r2SCAN+D3(BJ) gives C6H12N3OP (R3m) an effective mass of electrons of 1.04 m_e. DFT (r2SCAN) gives SrHOCl (P63mc) a formation energy of -2.35 eV/atom. rigid-ion Morse (force field) gives BaO6SrZr2 (R3m) (remark: doubtful) a volume of 14.6 Å3/atom. SevenNet-l3i5 (machine-learned potential) gives Cd2S3Se2Zn3 (R3m) (under uniaxial strain of +1.6% in the [0001] direction) an energy relative to the unstrained structure of 1.504 meV atom⁻¹ and a uniaxial tensile stress (negative in compression) of 1.277 GPa.